Formula	System	Functional	Remark	Result
transition state for the gas-phase addition reaction MoO2I2 + HCl → MoO(OH)ClI2	on the singlet potential energy surface	ωB97X-D3(BJ)	-	magnitude of the imaginary frequency 988 cm-1; total Hirshfeld charge on the first reactant's atoms 0.17 e
amorphous phase of In-Ga-Zn-O with 1:2:1 cation stoichiometry	Ga atom (bonded to 4 O; to 5 O without the defect; 3.61 Å from the defect) at interstitial H (charge -1; as H on metal; nearest metals Ga at 1.7 Å, Zn at 1.7 Å, Ga at 2.5 Å, Zn at 2.7 Å and Ga at 3.0 Å)	DFT (r2SCAN)	not checked against measurements; a learned potential made the glass; usually not the lowest form at this charge; includes a lasting rearrangement of the glass; without the cell's charged background, about 0.2 eV higher per unit of positive charge; with the core hole its sign may differ	initial-state Ga 1s binding-energy shift (relative to its element's mean in the defect-free film) -0.04 eV; initial-state Ga 1s binding-energy shift (relative to the same atom without the defect) 0.16 eV
H interstitial near the amorphous SiO2/amorphous InGaZnO4 interface	host a-InGaZnO4, depth from interface 1: 5.3 Å, bonded neighbors: 1 O at q = +1, 1 Ga at q = -1	hybrid DFT (HSE06)	one site in one model; one charge is only metastable; the glass itself may hold the carrier; this method missed its lab check	transition level above valence band of amorphous InGaZnO4 (+1/-1) 3.50 eV; transition level below conduction band of amorphous InGaZnO4 (+1/-1) -0.87 eV; transition level above valence band of amorphous SiO2 (+1/-1) 3.86 eV; transition level below conduction band of amorphous SiO2 (+1/-1) 3.62 eV
acetylacetone (enol) adsorbed on fluorinated monoclinic HfO2(-111), with 18.3 F per nm²	intact molecule, surface coverage 0.76 nm^-2	RPA@PBEsol//r2SCAN+rVV10	not checked against measurements; the surface is metastable, as it has a lower form; a bond of the surface opens	adsorption energy (negative if bound) -1.42 eV